[HSE06@PBE] ZnCdSeTe (No. 25): calculated direct gap Eg,dir = 1.355 eV
[DFT-PBEsol] rock-salt BaS (No. 225), at 1.5 GPa: calculated direct gap Eg,dir = 2.051 eV; vs experiment: BaS (NaCl type, Fm-3m) at ambient pressure: smallest direct gap = 3.94 eV (single crystal, 2 K, direct gap at X point)